First-principles data

(110) RuO₂ surface (C2/m, monoclinic), slab thickness = 9.0 Å by HSE03 => average DOS within approximately ±0.2 eV of the Fermi level 0.271 states/eV per atom
(10-11) Zr₃O₂ surface (R-3c, rhombohedral), slab thickness = 6.9 Å by MS-PBEl => average DOS within approximately ±0.2 eV of the Fermi level 0.680 states/eV per atom
DyAgSn (P6₃mc, hexagonal) by SCAN+rVV10 (remark: doubtful) => average DOS within approximately ±0.2 eV of the Fermi level 1.625 states/eV per atom
(010) CoPd₂ surface (Immm, orthorhombic), slab thickness = 9.2 Å by r2SCAN meta-GGA => average DOS within approximately ±0.2 eV of the Fermi level 0.822 states/eV per atom, spin polarization near the Fermi level -58.53 %, largest local magnetic moment (spin contribution) 2.303 Bohr magnetons
(100) tetragonal ZrAl₃ surface, slab thickness = 10.0 Å by r2SCAN meta-GGA => average DOS within approximately ±0.2 eV of the Fermi level 0.375 states/eV per atom
TaSeTe (P3m1, trigonal), 2D form, 4-layer stack by HISS => average DOS within approximately ±0.2 eV of the Fermi level 0.516 states/eV per atom
CaNiSi2 (P63/mmc), (11-20) surface, 5.8 Å film by rMS-RPBEl (remark: doubtful) => average DOS within approximately ±0.2 eV of the Fermi level 0.590 states/eV per atom
TaRh₃ (P6₃/mmc, hexagonal) by r2SCAN meta-GGA => average DOS within approximately ±0.2 eV of the Fermi level 0.645 states/eV per atom
Cr₈Ru (I4/mmm, tetragonal) by r²SCAN-L => average DOS within approximately ±0.2 eV of the Fermi level 0.957 states/eV per atom
Fe₇Co₂ (P-3m1, trigonal) by PBEsol+SOC => average DOS within approximately ±0.2 eV of the Fermi level 0.663 states/eV per atom, largest local magnetic moment (spin contribution) 2.545 Bohr magnetons, largest magnitude of the atomic orbital moment μL 0.075 Bohr magnetons
Au₂Sn (I4/mmm, tetragonal) by r2SCAN meta-GGA => average DOS within approximately ±0.2 eV of the Fermi level 0.284 states/eV per atom, average electron speed at the Fermi level 11.25 10⁵ m/s
(001) Y₄Ge₂N surface (I4/mmm, tetragonal), slab thickness = 22.6 Å by DFT (PBEsol) => average DOS within approximately ±0.2 eV of the Fermi level 0.718 states/eV per atom